First-principles data

formula; system; theory; remark; result
3C-SiC (F-43m) containing 1.5×10²¹ cm⁻³ of substitutional Pb_C (3.12% of the C sublattice); periodic array of neutral dopants, at the undoped r2SCAN lattice, no spin-orbit coupling; TASK on r2SCAN geometries; "not checked against measurements; the conduction band edge is ill-defined"; "doping-induced energy shift of the bottom level of the split CB edge manifold -0.502 eV; fraction of conduction-band-edge spectral weight in the lowest of the split levels 31 %; shift of the second-lowest split CBM level upon doping 0.176 eV; spectral weight of the second-lowest sublevel of the split CBM 64 %"
N-site-doped AlN (P63mc, [S]/([S]+[N]) = 2.78%, N_S = 1.3×10²¹ cm⁻³); periodic array of neutral dopants, at the undoped r2SCAN lattice, site symmetry m, no spin-orbit coupling; r2SCAN meta-GGA; "not checked against measurements; the conduction band edge is ill-defined"; "energy change from undoped to doped crystal for the lowest majority-spin sublevel of the conduction band minimum -1.124 eV; spectral weight of the lowest sublevel of the split conduction band edge (majority spin) 18 %; energy shift upon doping of the second-lowest majority-spin level of the split conduction band minimum 0.110 eV; percentage spectral weight of the second-lowest split CBM level, majority-spin channel 73 %"
c-BN:S (F-43m) with S_N on 6.25% of N sites, 5.3×10²¹ cm⁻³; periodic array of neutral dopants, at the undoped r2SCAN lattice, no spin-orbit coupling; TASK on r2SCAN geometries; not checked against measurements; "doping-induced energy shift of the bottom level of the split CB edge manifold -0.640 eV; fraction of conduction-band-edge spectral weight in the lowest of the split levels 32 %; shift of the second-lowest split CBM level upon doping -0.436 eV; spectral weight of the second-lowest sublevel of the split CBM 66 %"
4H-SiC (P63mc) with Be on 1.56% of the C sites (7.6×10²⁰ cm⁻³); periodic array of neutral dopants, site beside 4 Si (quasi-cubic), at the undoped r2SCAN lattice, site symmetry 3m, no spin-orbit coupling; r2SCAN meta-GGA; "not checked against measurements; another form is close in energy, and other methods may prefer it"; "doping-induced energy shift of the lowest sublevel of the split minority-spin conduction band minimum 0.018 eV; spectral weight of the lowest level of the split conduction band edge (minority spin) 60 %; doping-induced energy shift of the second-lowest CBM sublevel, minority spin 0.173 eV; spectral weight of the second-lowest minority-spin level derived from the conduction-band edge 31 %"
CdTe:In (F-43m, N_In = 2.3×10²⁰ cm⁻³, 1.56% of Cd sites); periodic array of neutral dopants, at the undoped r2SCAN+rVV10 lattice, no spin-orbit coupling; LAK on r2SCAN geometries; "not checked against measurements; its carriers are neither clearly free nor bound"; "energy change from undoped to doped crystal for the lowest majority-spin sublevel of the conduction band minimum -0.098 eV; spectral weight of the lowest sublevel of the split conduction band edge (majority spin) 87 %; energy shift upon doping of the second-lowest majority-spin level of the split conduction band minimum 0.409 eV; percentage spectral weight of the second-lowest split CBM level, majority-spin channel 12 %"
Ti-doped Si (Fd-3m, 3.12 at.% substitutional Ti, 1.5×10²¹ cm⁻³); periodic array of neutral dopants, at the undoped r2SCAN lattice, no spin-orbit coupling; r2SCAN meta-GGA; not checked against measurements; "doping-induced energy shift of the bottom level of the split CB edge manifold -0.196 eV; fraction of conduction-band-edge spectral weight in the lowest of the split levels 52 %; shift of the second-lowest split CBM level upon doping 0.343 eV; spectral weight of the second-lowest sublevel of the split CBM 21 %; energy shift due to doping of the third-lowest-lying level of the split conduction band bottom 0.730 eV; spectral weight of level 3 (third-lowest in energy) of the split conduction band edge 15 %"
c-BN:Si (F-43m) with Si_N on 6.25% of N sites, 5.3×10²¹ cm⁻³; periodic array of neutral dopants, at the undoped r2SCAN lattice, site symmetry -43m, no spin-orbit coupling; HSE06 on r2SCAN geometries; "not checked against measurements; another form is close in energy, and other methods may prefer it; its carriers are neither clearly free nor bound"; "doping-induced energy shift of the lowest sublevel of the split minority-spin conduction band minimum 0.028 eV; spectral weight of the lowest level of the split conduction band edge (minority spin) 66 %; doping-induced energy shift of the second-lowest CBM sublevel, minority spin 0.099 eV; spectral weight of the second-lowest minority-spin level derived from the conduction-band edge 29 %"
silicon-doped GaAlAs2 (P-4m2) with [Si_Ga] = 1.4×10²¹ cm⁻³ (12.5% of that sublattice); ordered alloy, periodic array of neutral dopants, at the undoped r2SCAN lattice, no spin-orbit coupling; LAK on r2SCAN geometries; not checked against measurements; "doping-induced energy shift of the bottom level of the split CB edge manifold -0.309 eV; fraction of conduction-band-edge spectral weight in the lowest of the split levels 46 %; shift of the second-lowest split CBM level upon doping -0.104 eV; spectral weight of the second-lowest sublevel of the split CBM 48 %"
3C-SiC (F-43m) containing 3.0×10²¹ cm⁻³ of substitutional Zn_C (6.25% of the C sublattice); periodic array of neutral dopants, at the undoped r2SCAN lattice, no spin-orbit coupling; r2SCAN meta-GGA; not checked against measurements; "doping-induced energy shift of the lowest sublevel of the split minority-spin conduction band minimum -0.119 eV; spectral weight of the lowest level of the split conduction band edge (minority spin) 28 %; doping-induced energy shift of the second-lowest CBM sublevel, minority spin 0.356 eV; spectral weight of the second-lowest minority-spin level derived from the conduction-band edge 63 %"
Ca-substituted InAs (F-43m, In-site dopant fraction 6.25%, dopant concentration 1.1×10²¹ cm⁻³); periodic array of neutral dopants, at the undoped r2SCAN+rVV10 lattice, no spin-orbit coupling; TASK on r2SCAN geometries; not checked against measurements; "doping-induced energy shift of the bottom level of the split CB edge manifold -2.246 eV; fraction of conduction-band-edge spectral weight in the lowest of the split levels 9 %; shift of the second-lowest split CBM level upon doping 0.288 eV; spectral weight of the second-lowest sublevel of the split CBM 85 %"
Te-doped 2H-WS2 (P63/mmc) with 2.08% of S sites substituted (7.7×10²⁰ cm⁻³); bulk layered crystal, periodic array of neutral dopants, at the undoped r2SCAN+rVV10 lattice, no spin-orbit coupling; r2SCAN on r2SCAN+rVV10 geometries; not checked against measurements; "doping-induced energy shift of the bottom level of the split CB edge manifold -0.047 eV; fraction of conduction-band-edge spectral weight in the lowest of the split levels 73 %; shift of the second-lowest split CBM level upon doping 0.030 eV; spectral weight of the second-lowest sublevel of the split CBM 25 %"
cubic BN (F-43m) with C on 1.56% of the B sites (1.3×10²¹ cm⁻³); periodic array of neutral dopants, at the undoped r2SCAN lattice, site symmetry 3m, no spin-orbit coupling; TASK on r2SCAN geometries; not checked against measurements; "doping-induced energy shift of the lowest sublevel of the split minority-spin conduction band minimum -0.356 eV; spectral weight of the lowest level of the split conduction band edge (minority spin) 26 %; doping-induced energy shift of the second-lowest CBM sublevel, minority spin 0.026 eV; spectral weight of the second-lowest minority-spin level derived from the conduction-band edge 66 %; change on doping of the energy of the third-lowest level split off the conduction band edge, minority-spin channel 0.931 eV; third-lowest split CB-edge level spectral weight, minority spin 7 %"
c-SrTiO3:Sn (Pm-3m) with Sn_Ti on 6.25% of Ti sites, 1.0×10²¹ cm⁻³; periodic array of neutral dopants, at the undoped r2SCAN lattice, no spin-orbit coupling; LAK on r2SCAN geometries; "not checked against measurements; forms that distort the whole host were lower"; "doping-induced energy shift of the bottom level of the split CB edge manifold 0.056 eV; fraction of conduction-band-edge spectral weight in the lowest of the split levels 75 %; shift of the second-lowest split CBM level upon doping 0.348 eV; spectral weight of the second-lowest sublevel of the split CBM 18 %"
P42/mnm phase of SnO2 containing 1.1×10²¹ tellurium atoms per cm³ in place of 4.17% of its tin atoms; periodic array of neutral dopants, at the undoped r2SCAN lattice, no spin-orbit coupling; LAK on r2SCAN geometries; "not checked against measurements; the conduction band edge is ill-defined"; "doping-induced energy shift of the bottom level of the split CB edge manifold -1.001 eV; fraction of conduction-band-edge spectral weight in the lowest of the split levels 49 %; shift of the second-lowest split CBM level upon doping 0.695 eV; spectral weight of the second-lowest sublevel of the split CBM 49 %"
Sb-doped 2H-MoS2 (P63/mmc) with 2.08% of S sites substituted (7.7×10²⁰ cm⁻³); bulk layered crystal, periodic array of neutral dopants, at the undoped r2SCAN+rVV10 lattice, no spin-orbit coupling; r2SCAN on r2SCAN+rVV10 geometries; not checked against measurements; "doping-induced energy shift of the bottom level of the split CB edge manifold -0.008 eV; fraction of conduction-band-edge spectral weight in the lowest of the split levels 87 %; shift of the second-lowest split CBM level upon doping 0.116 eV; spectral weight of the second-lowest sublevel of the split CBM 9 %"
Sn-doped 2H-MoTe2 (P63/mmc) with 4.17% of Mo sites substituted (5.4×10²⁰ cm⁻³); bulk layered crystal, periodic array of neutral dopants, at the undoped r2SCAN+rVV10 lattice, no spin-orbit coupling; r2SCAN on r2SCAN+rVV10 geometries; not checked against measurements; "energy change from undoped to doped crystal for the lowest majority-spin sublevel of the conduction band minimum -0.307 eV; spectral weight of the lowest sublevel of the split conduction band edge (majority spin) 12 %; energy shift upon doping of the second-lowest majority-spin level of the split conduction band minimum -0.107 eV; percentage spectral weight of the second-lowest split CBM level, majority-spin channel 13 %; doping-induced shift of the third-lowest level into which the conduction band edge splits, majority spin -0.033 eV; SW of the third-lowest conduction-band-edge sublevel, majority spin 36 %"
MgZnO2:W (Pmc2₁, No. 26) with W substituting for 3.12% of the Mg (6.6×10²⁰ cm⁻³); ordered alloy, periodic array of neutral dopants, at the undoped r2SCAN lattice, site symmetry m, no spin-orbit coupling; LAK on r2SCAN geometries; "not checked against measurements; another form is close in energy, and other methods may prefer it"; "energy change from undoped to doped crystal for the lowest majority-spin sublevel of the conduction band minimum -0.774 eV; spectral weight of the lowest sublevel of the split conduction band edge (majority spin) 27 %; energy shift upon doping of the second-lowest majority-spin level of the split conduction band minimum 0.234 eV; percentage spectral weight of the second-lowest split CBM level, majority-spin channel 69 %"
Ru-doped 2H-MoTe2 (P63/mmc) with 4.17% of Mo sites substituted (5.4×10²⁰ cm⁻³); bulk layered crystal, periodic array of neutral dopants, at the undoped r2SCAN+rVV10 lattice, site symmetry mm2, no spin-orbit coupling; r2SCAN on r2SCAN+rVV10 geometries; "not checked against measurements; another form is close in energy, and other methods may prefer it"; "doping-induced energy shift of the bottom level of the split CB edge manifold 0.001 eV; fraction of conduction-band-edge spectral weight in the lowest of the split levels 70 %; shift of the second-lowest split CBM level upon doping 0.180 eV; spectral weight of the second-lowest sublevel of the split CBM 14 %"
GaP (F-43m) with S on 6.25% of the P sites (1.5×10²¹ cm⁻³); periodic array of neutral dopants, at the undoped r2SCAN lattice, no spin-orbit coupling; r2SCAN meta-GGA; not checked against measurements; "doping-induced energy shift of the bottom level of the split CB edge manifold -0.104 eV; fraction of conduction-band-edge spectral weight in the lowest of the split levels 84 %; shift of the second-lowest split CBM level upon doping 0.266 eV; spectral weight of the second-lowest sublevel of the split CBM 15 %"
MgZnO2:Nb (space group Pmc2₁) with Nb substituting 12.5% of Zn, [Nb_Zn] = 2.6×10²¹ cm⁻³; ordered alloy, periodic array of neutral dopants, at the undoped r2SCAN lattice, site symmetry m, no spin-orbit coupling; TASK on r2SCAN geometries; "not checked against measurements; the host is distorted throughout the cell; another form is close in energy, and other methods may prefer it; the conduction band edge is ill-defined"; "doping-induced energy shift of the lowest sublevel of the split minority-spin conduction band minimum -1.434 eV; spectral weight of the lowest level of the split conduction band edge (minority spin) 40 %; doping-induced energy shift of the second-lowest CBM sublevel, minority spin 1.139 eV; spectral weight of the second-lowest minority-spin level derived from the conduction-band edge 38 %; change on doping of the energy of the third-lowest level split off the conduction band edge, minority-spin channel 1.727 eV; third-lowest split CB-edge level spectral weight, minority spin 9 %"
F-doped 2H-WS2 (P63/mmc) with 1% of S sites substituted (3.7×10²⁰ cm⁻³); bulk layered crystal, periodic array of neutral dopants, at the undoped r2SCAN+rVV10 lattice, site symmetry m, no spin-orbit coupling; LAK on r2SCAN+rVV10 geometries; "not checked against measurements; another form is close in energy, and other methods may prefer it"; "doping-induced energy shift of the lowest sublevel of the split minority-spin conduction band minimum -0.033 eV; spectral weight of the lowest level of the split conduction band edge (minority spin) 57 %; doping-induced energy shift of the second-lowest CBM sublevel, minority spin 0.027 eV; spectral weight of the second-lowest minority-spin level derived from the conduction-band edge 38 %"
heavily doped Ge (Fd-3m) with Be substituting for 1.56% of the host atoms (6.8×10²⁰ cm⁻³); periodic array of neutral dopants, at the undoped r2SCAN lattice, no spin-orbit coupling, conduction band edge taken at L; TASK on r2SCAN geometries; not checked against measurements; "doping-induced energy shift of the bottom level of the split CB edge manifold 0.017 eV; fraction of conduction-band-edge spectral weight in the lowest of the split levels 7 %; shift of the second-lowest split CBM level upon doping 0.070 eV; spectral weight of the second-lowest sublevel of the split CBM 74 %; energy shift due to doping of the third-lowest-lying level of the split conduction band bottom 0.299 eV; spectral weight of level 3 (third-lowest in energy) of the split conduction band edge 15 %"
ZnTe:N (F-43m, N_N = 5.6×10²⁰ cm⁻³, 3.12% of Te sites); periodic array of neutral dopants, at the undoped r2SCAN+rVV10 lattice, no spin-orbit coupling; TASK on r2SCAN geometries; not checked against measurements; "doping-induced energy shift of the bottom level of the split CB edge manifold -0.565 eV; fraction of conduction-band-edge spectral weight in the lowest of the split levels 51 %; shift of the second-lowest split CBM level upon doping 0.182 eV; spectral weight of the second-lowest sublevel of the split CBM 40 %"
AlSb (F-43m) with O on 6.25% of the Sb sites (1.1×10²¹ cm⁻³); periodic array of neutral dopants, at the undoped r2SCAN+rVV10 lattice, site symmetry 3m, no spin-orbit coupling; r2SCAN meta-GGA; not checked against measurements; "doping-induced energy shift of the lowest sublevel of the split minority-spin conduction band minimum 0.049 eV; spectral weight of the lowest level of the split conduction band edge (minority spin) 71 %; doping-induced energy shift of the second-lowest CBM sublevel, minority spin 0.251 eV; spectral weight of the second-lowest minority-spin level derived from the conduction-band edge 8 %"